Computed values

r2SCAN run on ε-Cu3Sn(010) slab (Cmcm) finished: r2SCAN molecular adsorption energy of CO2 = -0.08 eV
r2SCAN run on MnNi2 (I41/amd), (116) surface finished: r2SCAN molecular adsorption energy of CO2 = -0.79 eV
r2SCAN run on CeCu2Si(131) slab (Cmcm) finished: r2SCAN molecular adsorption energy of CO2 = -2.02 eV
r2SCAN run on Ca4PtCu3(001) slab (Pmm2) finished: r2SCAN molecular adsorption energy of CO2 = -2.38 eV
r2SCAN run on LiCuIn4(001) slab (I4/mcm) finished: r2SCAN molecular adsorption energy of CO2 = -0.27 eV
r2SCAN run on SrIn2Sn2(10-11) slab (P-3m1) finished: r2SCAN molecular adsorption energy of CO2 = -0.61 eV
r2SCAN run on TlPb2Se3(010) slab (Immm) finished: r2SCAN molecular adsorption energy of CO2 = -0.14 eV
r2SCAN run on Cu13Si2 (P-1), (031) surface finished: r2SCAN molecular adsorption energy of CO2 = -0.09 eV
r2SCAN run on ZrTaN(001) slab (P4/nmm) finished: r2SCAN molecular adsorption energy of CO2 = -1.17 eV
r2SCAN run on TlMo6S8 (R-3), (10-11) surface finished: r2SCAN molecular adsorption energy of CO2 = -0.34 eV